DFT results

We ran LDA on rescaled PBEsol geometries on TiN (223) (Fm-3m, #225) (unreconstructed Ti-ended (111) vicinal, 2nd-lowest-energy edge termination (PBEsol, midway μ), minimum coordination 3 on Ti, off-stoichiometry of +0.33 N per step period relative to bulk and terraces) (remark: not checked against measurements) and found that its surface energy (chemical potentials midway between the pure elements' limits) is 4.0 J/m².